{"formula": "ZnGaPS", "sg": "R3m, No. 160", "case": "-1% biaxial strain in the (0001) plane", "xc": "r2SCAN meta-GGA", "E_strain [meV atom⁻¹]": 2.570, "mean in-plane stress σ∥ (positive = tensile) [GPa]": -1.933}